r2SCAN run on orthorhombic Nd₂GaTe [Cmcm] (remark: 4f moments left out; the magnetic order is undecided) finished: magnetic moment per atom = 0.1 μ_B/atom
HSE06 run on rhombohedral magnesium orthotellurate (Mg₃TeO₆) [R3̄] finished: theoretical minimum direct energy gap = 5.40 eV, theoretical fundamental gap including spin–orbit effects = 5.16 eV